Computed values

## 4H-silicon carbide [P6_3mc, No. 186], Cu replacing Si (CuSi), 4H polytype, charge -1, spin 1, on the hexagonal site of Si, about C3v symmetry, nucleus: C with 3 Si at 1.82 Å and 1 Cu at 2.00 Å, 2.0 Å from the atom with the most spin
DFT-HSE06 results
remark: not fully relaxed
A_iso(¹³C): -3.25 MHz
dipolar ¹³C hyperfine coupling constant T (A∥ = a_iso + 2T): -0.39 MHz
spin-up minus spin-down electron count in the atom's Voronoi cell: 0.030 electrons
spin-up minus spin-down p occupation in the atom's PAW sphere: 0.015 electrons